At the r2SCAN with HSE06 band edges level, interstitial Ag in Ag2O3 (space group Fdd2) shows a number of unpaired electrons per defect of charge +2 of 1 and a number of unpaired electrons per defect of charge +1 of 0.00.

According to r2SCAN with HSE06 band edges, a Co_Zr center in Zr₂ON₂ (space group P1) (crystallographic site 1a located at 0.53, 0.27, 0.33) has a number of unpaired electrons per defect of charge +2 of 3, a number of unpaired electrons per defect of charge +1 of 2, a number of unpaired electrons per defect of charge -1 of 4, a number of unpaired electrons per defect of charge -2 of 3 and a number of unpaired electrons per defect of charge -3 of 2.